First-principles data

crystal  space group  system  method  remark  result
gas-phase SH⁺ formation via e⁻ + AlCl(SH) → AlCl + SH⁺ + 2e⁻  -  -  PBE0-D3(BJ)//ωB97X-D3(BJ)  not checked against measurements  thermochemical reaction threshold ΔE(0 K) 12.50 eV
vacant O site near the boundary between non-crystalline HfO2 and non-crystalline In3GaZn2O8  -  1.2 Å into the amorphous In3GaZn2O8 from interface 1, total charge +1, reaction: H in the O vacancy → the vacancy + H on a nearby anion  r²SCAN  one path at one site in one model; the products have a lower arrangement; not checked against measurements  reverse activation energy 0.65 eV; total-energy change from initial to final state 0.19 eV
(101) surface of α-cristobalite SiO2 with a single-silanol density of 4.9 nm⁻²  -  N atom (in C4H12N2Si; bonded to 2 C and Si) of the adsorbed product of the step O-SiH(NMe2)2* + H → O-Si(NMe2)2* + H2 (earlier: SiH(NMe2)3 binds at O-H and loses NMe2 as HNMe2), surface concentration Γ = 0.61 nm⁻²  r²SCAN on r²SCAN+rVV10 geometries  the product may have lower forms  ground-state partial charge on N from Bader analysis -1.56 e; atoms-in-molecules (AIM) charge on N with the core vacancy present and its charge counted -1.34 e; ΔN_Bader of the adsorbate (core-hole state minus ground state, overestimates charge transfer) 0.10
protolytic elimination of H2 from SiH2I2 + HCOOH to form SiHI2OCHO in the gas phase  -  -  ωB97X-D3(BJ)  -  activation entropy at 298 K and 1 bar relative to the separated reactants on the singlet surface -171.4 J/(mol K); zero-point energy of the singlet transition state relative to the separated reactants -3.1 kJ mol⁻¹
gas-phase reaction Nb(NMe2)5 → NbH(NMe2)4 + MeN=CH2  -  -  transition-state theory on PBE0-D3(BJ)  not checked against measurements; the saddle lies below the separated products  log10 of the high-pressure-limit rate constant in s⁻¹ at 200 °C -4.2; log10 of the high-pressure-limit rate constant in s⁻¹ at 300 °C -1.1; log10 of the high-pressure-limit rate constant in s⁻¹ at 400 °C 1.0
a-In–Ga–Zn–O with cation ratio In:Ga:Zn = 1:1:2  -  O atom (bonded to 2 In and 2 Zn; 3.28 Å from the defect) at an O vacancy (charge 0; the missing O was bonded to 1 Ga and 2 Zn; nearest metals Ga at 1.5 Å, Zn at 1.6 Å, Zn at 2.0 Å, Zn at 3.5 Å and Zn at 3.6 Å)  HSE06 on r²SCAN geometries  such values missed their lab check; a learned potential made the glass; the sign means little, as η is near 1  ¹⁷O quadrupole coupling constant (C_Q) -2.20 MHz
gaseous Al(CH3CH(CH2)CH3)2(EtCp)  -  -  PBE0-D3(BJ)  -  dipole moment μ 1.15 D; ε_HOMO -5.85 eV; computed frontier orbital energy gap 5.57 eV; zero-point energy (ZPE) 1005.0 kJ mol⁻¹; standard entropy S° at 298 K 605 J/(mol K)
a-In–Ga–Zn–O with cation ratio In:Ga:Zn = 4:1:1  -  In atom (with a share of the trapped electrons; neighbours O at 2.16, 2.22, 2.25, 2.27 and 2.61 Å; nearest metal In at 2.73 Å; 5.83 Å from the defect) at an O vacancy holding one H (charge -1; as H on metal; the missing O was bonded to 3 In and 1 Zn; nearest metals Zn at 1.6 Å, In at 2.1 Å, In at 2.2 Å, In at 3.6 Å and In at 3.7 Å)  r²SCAN  not checked against measurements; a learned potential made the glass; it may ionize in a larger cell; metals trap two of the electrons, and in HSE06 such forms are almost never as stable as charge +1; includes a lasting rearrangement of the glass; without the cell's charged background, about 0.2 eV higher per unit of positive charge; with the core hole its sign may differ  ΔE_B(In 1s, initial state) with respect to the pristine-film In average 0.34 eV; initial-state In 1s core-level shift (CLS) from the same atom's binding energy in the pristine structure -0.26 eV
gas-phase dissociative electron attachment e⁻ + C2H3F → CH2=CF + H⁻  -  parent molecule: fluoroethylene  ωB97M-V//ωB97X-D3(BJ)  not checked against measurements  thermochemical reaction threshold ΔE(0 K) 4.04 eV
adsorbed Ti(CH3CH(CH3)O)(NH2) on the nitrogen/titanium-terminated (100) surface of TiN  -  -  rev-vdW-DF2  this method missed its lab check  formation energy relative to Ti(s), CH4(g), H2O(g), NH3(g) and H2(g) -0.56 eV
wurtzite zinc(II) oxide  -  lithium in an interstitial position paired with magnesium on the zinc site, charge +1, atom: O with 1 Li at 1.93 Å, 1 Mg at 2.00 Å and 3 Zn at 2.03 to 2.06 Å, 1.9 Å from the defect  r²SCAN ΔSCF  such values missed their lab check  O 1s core-level binding energy shift from the defect-free crystal 0.55 eV; initial-state component of the oxygen 1s XPS chemical shift, referenced to the defect-free host 0.39 eV; ΔE_B(O 1s) due to final-state effects (vs. the pristine host) 0.16 eV
CHNH2 adspecies on the Si-terminated (011) surface of PtSi (cell axes b < a < c)  -  -  r²SCAN+rVV10//rev-vdW-DF2  the same calculation in rev-vdW-DF2 missed its lab check  reaction energy to form it from the gases CH4, NH3 and H2 1.00 eV
B in place of one Mo atom 5.2 Å below the Mo(111) surface  -  -  r²SCAN+rVV10 on rescaled rev-vdW-DF2 geometries  the same calculation in rev-vdW-DF2 missed its lab check on pure metals  B-on-Mo defect formation energy E_f (chemical potentials: gas-phase BH3 − 3/2 H2 for B, elemental solid for Mo) 1.42 eV
the aqueous oxidation of the Si-Si bond of SiF-Si at a corner of a ten-atom cage cut from silicon and capped with H, as on a (111) face (a cluster model of silicon) by HO2⁻  -  3 further explicit waters, etchant at 1 mol/L, an alternative to the lowest path found, multistep oxidation  r²SCAN-D4/SMD//B3LYP-D4  this method missed its lab check  ΔG‡ at 25 °C (maximum rise in G from the reactants or any prior minimum) 61.3 kJ mol⁻¹
clean (0001) surface of ruthenium  -  surface Ru atom (bonded to 9 Ru, and to I of the adsorbate; level with the adsorbate-free surface's top heavy atom) beside intact adsorbed HI, surface concentration Γ = 0.99 nm⁻²  r²SCAN+rVV10  at best metastable, as a reacted form is lower  minimum bond distance r_min(Ru–Ru) 2.60 Å; longest Ru-Ru bond distance 2.74 Å; bond length between surface Ru and adsorbate I 2.67 Å
Σ37 (610)[001] symmetric tilt grain boundary in CsCl-type RhAl  -  -  RPBE  not checked against measurements  grain boundary formation energy 1.130 J/m²
gas-phase protolysis MoH2Cp2 + CH3OH → MoH2(CH3O)Cp + CpH  -  -  PBE0-D3(BJ)//ωB97X-D3(BJ)  the same calculation in ωB97M-V missed its lab check on activation energies  Δ‡H at 298 K (singlet PES, referenced to separated reactants) 153.4 kJ mol⁻¹
second intermediate in the aqueous cleavage of the Sb-O bond of Sb(OH)2-OSb(OH)2 (a cluster model of the native oxide of a III-V compound of Sb) by acid hydrolysis with H3O⁺  -  3 further explicit waters, etchant at 1 mol/L, associative path; at this point: adduct  ωB97M-V/SMD//B3LYP-D4  -  Sb(central)–O(leaving) Wiberg index 0.36; IAO atomic charge at the Sb centre 1.65 e; net atomic charge of the leaving O from IAO population analysis -0.83 e
β-Pd3Mg  Pm-3m  single-crystalline, (001) top surface, I ∥ [100], specularity parameter p = 0 at all surfaces  r²SCAN + a Boltzmann size-effect model  not checked against measurements; its bulk resistivity comes from a calculation that missed its lab check  295 K resistivity of a 5 nm-thick film 16.5 μΩ·cm; 295 K resistivity of a 10 nm-thick film 12.8 μΩ·cm; 295 K resistivity of a 20 nm-thick film 10.6 μΩ·cm
gaseous CHF2CF2  -  name: 1,1,2,2-tetrafluoroethyl radical  ωB97M-V without VV10//ωB97X-D3(BJ)  not checked against measurements  rotationally averaged electronic polarisability in the static limit 4.53 Å³
fluorine replacing one titanium atom 2.8 Å below the C54 TiSi2(131) surface terminated by silicon and titanium  -  cell edges a₀ < b₀ < c₀, F sits off the site in the optimized structure  rev-vdW-DF2  this method missed its lab check on pure metals; a host atom moved far off its site  substitutional formation energy E_f (μ_F from gaseous HF minus 1/2 H2, μ_Ti from bulk solid Ti) 3.76 eV
gaseous P2⁻  -  doublet, anion of: diphosphorus  ωB97X-D3(BJ)  -  P–P distance 1.949 Å
gas-phase reaction AlMeCl2(OH2) → AlMeCl2 + H2O  -  -  CCSD(T)//PBE0-D3(BJ)  -  bond-breaking enthalpy at 298 K 96.4 kJ mol⁻¹
Ge–Ge bond-breaking reaction of N(CH3)4⁺/OH⁻ with GeH2(GeH3)-GeH3, a cluster model for germanium, in water  -  1 M pre-complexed etchant, +3 explicit H2O, direct reaction, no adduct formed  LC-ωPBE-D3(BJ)/SMD//B3LYP-D4  this method missed its lab check; no saddle was found, so a constrained structure stands in for it  ΔG‡ relative to separated reactants at 25 °C (TS1: Ge–O forming, Ge–Ge breaking, H transfer) 100.7 kJ mol⁻¹
melt-quenched amorphous InGaZnO4 (quench rate 270 K/ps)  -  Zn atom (bonded to 4 O at 1.90 to 2.12 Å), undefected host, quenched structure no. 6  r²SCAN  such values missed their lab check; a learned potential made the glass; the sign means little, as η is near 1  C_Q (e²qQ/h) of ⁶⁷Zn 24.6 MHz; electric-field-gradient (EFG) asymmetry η 0.94
a-In–Ga–Zn–O with cation ratio In:Ga:Zn = 1:4:1  -  O atom (neighbours Ga at 1.86 Å (which has 3 O), Ga at 1.87 Å (4 O), In at 2.33 Å (5 O), In at 2.47 Å (6 O); 2.11 Å from the defect) at an O vacancy holding one H (charge +1; as H on metal; the missing O was bonded to 1 In and 2 Ga; nearest metals Ga at 1.7 Å, Ga at 1.9 Å, In at 2.2 Å, Ga at 3.4 Å and In at 3.4 Å)  LAK ΔSCF on r²SCAN geometries  not checked against measurements; a learned potential made the glass; without the cell's charged background, about 0.2 eV higher per unit of positive charge  O 1s binding energy relative to the average for oxygen in the defect-free film 0.70 eV
amorphous Al2O3 with 7.2 OH/nm²  -  reaction Hf(NO3)4 → Hf(NO3)3* + NO3*, 10 Pa gas pressure, 1.11 nm² cell  transition-state theory on rev-vdW-DF2//r²SCAN+rVV10  this method missed its lab check on sticking probabilities; a lower path may exist; includes a surface proton's move; one patch of a glass that a learned potential made; other bonds change too; the product can fall back, so it assumes a further step that takes 1 s; the slab has a lower form; with estimated vibrations  base-10 logarithm of the per-site net rate in s⁻¹ at 150 °C, assuming no competing reactions -7.5; base-10 logarithm of the per-site net rate in s⁻¹ at 250 °C, assuming no competing reactions -5.8; base-10 logarithm of the per-site net rate in s⁻¹ at 350 °C, assuming no competing reactions -6.0; base-10 logarithm of the per-site net rate in s⁻¹ at 450 °C, assuming no competing reactions -7.4
SiCl4 adsorbed on the bare (110) facet of Cu  -  coverage 0.93 per nm², reacted: split into SiCl3 (on Cu) and Cl (on Cu), 1 Si-Cl bond opened  r²SCAN+rVV10  this method missed its lab check; other products may be lower  reactive adsorption energy from the gas (negative if exothermic) -2.27 eV
5-atom copper cluster on the (0001) surface of cobalt  -  lowest-energy 3D or upright configuration  RPBE  -  shortest Cu-Cu bond length in the cluster 2.48 Å; shortest bond length to surface Co 2.45 Å; Bader charge transfer from the cluster to the support (positive when the cluster loses electrons) -0.05 e; cluster-projected net spin moment, Hirshfeld scheme 0.0 μ_B; cluster–support adhesion energy, E_adh (gas-phase cluster fixed in the adsorbed geometry as reference, positive for binding) 6.52 eV
antipolar Pbca phase of HfO2 with 6.25% cation-site Ta and 3.12% anion-site N substitution  -  0 GPa, Hf30Ta2O62N2 quasirandom supercell, single configuration  GGA-PBEsol  not checked against measurements  ΔE vs. Pca2_1 -16.2 meV per formula unit
gaseous [GaMe2(SH)]2  -  -  PBE0-D3(BJ)  -  R(Ga-C), central atom-ligand 1.956 Å; R(Ga-S), central atom-ligand 2.420 Å; intrinsic atomic orbital (IAO) charge of the central Ga atom 0.71 e; net atomic charge of the central gallium atom by Bader partitioning 1.32 e; M–M distance, where M is the central atom 3.256 Å
bare tungsten(110)  -  H2O adsorbed on a full inhibitor layer of methanesulfonic acid (bound by MeSO3H → CH3SO3* + ½ H2; 6.1 per nm²), 1.48 nm² supercell  transition-state theory on r²SCAN+rVV10  this method missed its lab check on layers' densities and losses; includes a rearrangement of the surface  molecular desorption activation energy from the local Arrhenius slope at 250 °C 1.26 eV; log10 of the desorption prefactor of the molecularly adsorbed species in s⁻¹ at 250 °C 16.5; base-10 logarithm of the rate constant for desorption of the intact molecule in s⁻¹ at 150 °C 1.5; base-10 logarithm of the rate constant for desorption of the intact molecule in s⁻¹ at 250 °C 4.4; base-10 logarithm of the rate constant for desorption of the intact molecule in s⁻¹ at 350 °C 6.4; base-10 logarithm of the rate constant for desorption of the intact molecule in s⁻¹ at 450 °C 7.7